* ordered Hf0.5Zr0.5O2 in Pc, La–Y defect pair (La(Zr)–Y(Hf)), polar orthorhombic phase, Hf and Zr in alternate (001) planes, charge -1, spin 1/2, about C1 symmetry, nucleus: Hf with 7 O at 2.02 to 2.27 Å, 4.01 Å from the atom with the most spin: DD-PBE0 on HSE06 geometries (remark: this charge is never the stable one; the isotropic part lacks core polarization) ¹⁷⁷Hf isotropic hyperfine parameter a_iso 12.3 MHz, axial part (A∥ − A_iso)/2 of the ¹⁷⁷Hf hyperfine tensor 4.92 MHz
* monoclinic hafnium dioxide in P21/c, Ti–O defect pair (Ti(Hf)–O(i)), charge +1, spin 1/2, about C1 symmetry, nucleus: Hf with 8 O at 2.04 to 2.75 Å, 2.75 Å from the atom with the most spin: HSE06 (remark: the isotropic part lacks core polarization) ¹⁷⁷Hf isotropic hyperfine parameter a_iso 3.22 MHz, axial part (A∥ − A_iso)/2 of the ¹⁷⁷Hf hyperfine tensor 1.52 MHz